formula & system & method & remark & IE of occupied level 12, numbered from the top with degenerate levels merged [eV] & IE of occupied level 13, numbered from the top with degenerate levels merged [eV] & IE of occupied level 14, numbered from the top with degenerate levels merged [eV] & IE of occupied level 15, numbered from the top with degenerate levels merged [eV] \\
\hline
gaseous SiMe3(NHSiMe3) & name: hexamethyldisilazane (HMDS) & G0W0@ωB97X-D3(BJ)//ωB97X-D3(BJ) & not checked against measurements & 21.9 & 22.7 & 22.8 & 25.8 \\